We ran r2SCAN molecular dynamics on the recoil ejection of SiCl from the surface of H-passivated Si(111) (one H per top-layer Si) after substitution of Cl for H at 0.9 nm⁻² (single 9.622 eV recoil event, entire SiCl fragment knocked perpendicularly away from the surface, initially held by 3 Si–Si bonds with its Si atom 2.09 Å lower than the highest atom, lateral cell area 1.15 nm², 0 K) and found that its force pulling the SiCl back (at 9.68 fs) is 3.42 eV/Å, its force pulling the SiCl back (at 20.16 fs) is 4.84 eV/Å, its force pulling the SiCl back (at 33.89 fs) is 3.87 eV/Å, its force pulling the SiCl back (at 49.26 fs) is 2.25 eV/Å, its force pulling the SiCl back (at 69.06 fs) is 1.96 eV/Å and its force pulling the SiCl back (at 93.26 fs) is 0.92 eV/Å.